Computed values

HfO2:Zr in the polar orthorhombic phase at 75% cation substitution, the dopants filling adjacent (010) cation planes in turn, zero stress, Zr24Hf8O64 supercell, homogeneous switching with the polar and spacer layers exchanging roles by r2SCAN meta-GGA (remark: the same calculation in r2SCAN+rVV10 missed its lab check; another path to the same state is lower; real films switch at far lower fields) -> intrinsic Ec from the steepest slope of the path (forward) 14.0 MV/cm, intrinsic coercive field from the maximum slope of the switching path, backward 14.1 MV/cm
NH* + O* -> OH* + N* step on the Rh(111) slab by non-spin-polarized r²SCAN+rVV10//rev-vdW-DF2 in VASP (remark: the same calculation in rev-vdW-DF2 missed its lab check; these minima needn't be the lowest) -> forward reaction barrier relative to the local minimum directly before the TS 1.459 eV, activation energy for the back reaction from the local minimum just after the saddle point 1.027 eV
LiPt2 [Fd-3m], r2SCAN structure by r2SCAN meta-GGA -> ρλ at constant λ 12.6 ×10⁻¹⁶ Ω m²
an adlayer of CHC on W(110), 1.14 nm² cell by r²SCAN+rVV10//rev-vdW-DF2 (remark: a forced packing, past saturation) -> average formation energy per adsorbate at a coverage of 7.9 nm⁻², relative to gas-phase CH4 and H2 1.86 eV
fluorinated α-Al2O3(0001) with 10.2×10¹⁴ F/cm², reaction Al(hfac)2* + F* → Al vacancy + AlF(hfac)2(g) at a top Al atom (originally bonded to 3 F and 3 O), restructured surface, 1.37 nm² supercell by HSE06-D3(BJ)//r²SCAN+rVV10 (remark: not checked against measurements; a state may be metastable; the starting site has a lower form; the surface has many rebuilt forms, and lower ones may exist) -> etch product desorption energy 4.53 eV
gas-phase reaction YCp2Ph → YCp2 + Ph by a collision-limit estimate on PBE0-D3(BJ) (remark: not checked against measurements) -> log10 of an upper bound on the high-pressure rate constant in s⁻¹ at 200 °C -17.4, log10 of an upper bound on the high-pressure rate constant in s⁻¹ at 300 °C -11.0, log10 of an upper bound on the high-pressure rate constant in s⁻¹ at 400 °C -6.5
reaction Ir(acac)(CO)2(g) + 6 HCOOH(g) → Ir(s) + 13 CO(g) + 13/2 H2(g) + 3 H2O(g), acac: acetylacetonate by optB88-vdW//rev-vdW-DF2 (remark: this method missed its lab check, putting depositions too far uphill) -> ΔE_rxn (electronic) 13.46 eV, reaction free energy at 200 °C with each gas at 1 bar 0.89 eV, reaction free energy at 300 °C with each gas at 1 bar -1.30 eV, reaction free energy at 400 °C with each gas at 1 bar -3.48 eV
(101) face of alpha-cristobalite SiO2 carrying 4.9 hydroxyls per square nanometre as single silanols, C atom (in a molecule with no bond to the surface; bonded to 2 H, N and C; one of 4 alike) of intact adsorbed Hf(NEtMe)4, surface coverage 0.61 nm⁻² by r²SCAN ΔSCF on r²SCAN+rVV10 geometries (remark: its lab check passed, but had no case like this; at best metastable, as a reacted form is lower) -> C 1s XPS binding energy referred to the vacuum level of the surface before adsorption and calibrated to a single measured peak 290.91 eV